When tetragonal WVC₂ (space group P4̄m2, #115) is calculated with DFT (PBEsol), the K_0 is 243 GPa.